{"compound": "Al₅Mo", "space_group": "#182", "system": "+2% [0001] uniaxial strain", "method": "r²SCAN", "N(E) within ~0.4 eV of E_F [states/eV per atom]": 0.189, "E_strain [meV/atom]": 5.090, "applied uniaxial stress (σ > 0 for tension) [GPa]": 5.260}
{"compound": "InB2N3", "space_group": "P-6m2", "method": "PBE+D3(BJ)", "N(E) within ~0.4 eV of E_F [states/eV per atom]": 0.316}
{"compound": "SnTiS₂Se₂", "space_group": "#8", "system": "-3.6% [100] uniaxial strain", "method": "GGA-PBE", "remark": "doubtful: the average over energy may be far from the value at the Fermi level itself, and can even change the other way", "N(E) within ~0.4 eV of E_F [states/eV per atom]": 0.268}
{"compound": "Sn₃CuAu₂", "space_group": "#12", "system": "under biaxial strain of +1.5% in the (001) plane, other dimensions fixed", "method": "GGA-PBE", "N(E) within ~0.4 eV of E_F [states/eV per atom]": 0.395, "E_strain [meV/atom]": 4.425, "mean biaxial stress (tension positive) [GPa]": 2.262}
{"compound": "Ta2W3MoN6", "space_group": "P3m1", "system": "+3% biaxial strain in the (11-20) plane, other dimensions held", "method": "GGA-PBE", "N(E) within ~0.4 eV of E_F [states/eV per atom]": 0.676, "E_strain [meV/atom]": 43.38, "mean biaxial stress (tension positive) [GPa]": 17.75}
{"compound": "MoW₃Si₈", "space_group": "#12", "method": "r²SCAN+rVV10", "N(E) within ~0.4 eV of E_F [states/eV per atom]": 0.095}
{"compound": "MoSnTi₂S₈", "space_group": "#12", "method": "r²SCAN", "N(E) within ~0.4 eV of E_F [states/eV per atom]": 0.381}
{"compound": "MoW₂NbS₈", "space_group": "#44", "system": "-1.5% [001] uniaxial strain", "method": "GFN1-xTB (tight binding)", "remark": "doubtful: the average over energy may be far from the value at the Fermi level itself, and can even change the other way", "N(E) within ~0.4 eV of E_F [states/eV per atom]": 0.363}
{"compound": "TaSbO", "space_group": "C2/m", "method": "GGA-PBEsol", "N(E) within ~0.4 eV of E_F [states/eV per atom]": 0.485}
{"compound": "Nb₂S₃Se", "space_group": "#164", "system": "P3̄m1 ordering, 20% unlike pairs", "method": "GFN1-xTB (tight binding)", "N(E) within ~0.4 eV of E_F [states/eV per atom]": 1.020, "highest Γ-point phonon frequency of the simulation cell [cm^-1]": 346.0, "energy per atom referenced to the P3m1-ordered phase with 20% unlike pairs [meV/atom]": -1.641}
{"compound": "SnGeSi", "space_group": "#8", "system": "+2.4% (100) biaxial strain", "method": "optB88-vdW", "N(E) within ~0.4 eV of E_F [states/eV per atom]": 0.129, "E_strain [meV/atom]": 9.597, "mean biaxial stress (tension positive) [GPa]": 2.312}
{"compound": "Ni₂CdO₄", "space_group": "#227", "system": "under biaxial strain of +1.5% in the (110) plane, other dimensions fixed", "method": "GGA-PBEsol", "N(E) within ~0.4 eV of E_F [states/eV per atom]": 0.544, "near-E_F spin polarization [%]": 68.62, "largest on-site spin moment [μ_B]": 0.744, "E_strain [meV/atom]": 5.136, "mean biaxial stress (tension positive) [GPa]": 5.450}
{"compound": "NbTiReWS8", "space_group": "Pmm2", "method": "r²SCAN+rVV10", "N(E) within ~0.4 eV of E_F [states/eV per atom]": 0.438}
{"compound": "Cu₂Ca₃O₄Cl₂", "space_group": "#139", "system": "-0.5% (001) biaxial strain", "method": "TPSS", "remark": "doubtful", "N(E) within ~0.4 eV of E_F [states/eV per atom]": 0.142}
{"compound": "Ru4Pt2NiAl7", "space_group": "P4mm", "system": "-2.4% uniaxial strain along [110]", "method": "WC", "N(E) within ~0.4 eV of E_F [states/eV per atom]": 0.451}
{"compound": "W3AlC2", "space_group": "P63/mmc", "method": "GGA-PBEsol", "N(E) within ~0.4 eV of E_F [states/eV per atom]": 0.650}